{"compound": "Y3Zn2CdIn6", "space_group": "C2/m, no. 12", "system": "under uniaxial strain of +2% in the [010] direction", "method": "DFT-r2SCAN", "lowest zone-center optical phonon frequency (negative if imaginary) [cm⁻¹]": 43.87}